AM05 run on TaSiC₂ (space group P6₃mc) finished: heat of formation = 0.13 eV atom⁻¹
PBE run on MgCaNH (space group C2) finished: heat of formation = -0.67 eV atom⁻¹
PBE run on VTiNb₂Si₄ (space group Pmm2) (remark: doubtful: it includes the strain energy of another functional's geometry) finished: heat of formation = -0.34 eV atom⁻¹
vdW-DF-cx run on WZrSe4 (space group P3m1) (remark: doubtful: it includes the strain energy of another functional's geometry) finished: heat of formation = -0.74 eV atom⁻¹
SevenNet-0 (machine-learned potential) run on Sr₂NF (space group R3̄m) finished: heat of formation = -1.88 eV atom⁻¹
MACE-MPA-0 (machine-learned potential) run on ordered PbZr₀.₅Ti₀.₅O₃ (space group P4/mmm) finished: heat of formation = -2.47 eV atom⁻¹
PBE+D3(BJ) run on ordered PtS₀.₆Se₁.₄ (space group Cm) finished: heat of formation = -0.39 eV atom⁻¹
LAK run on ordered InP₀.₅As₀.₅ (space group Ima2) (remark: doubtful: it includes the strain energy of another functional's geometry) finished: heat of formation = -0.45 eV atom⁻¹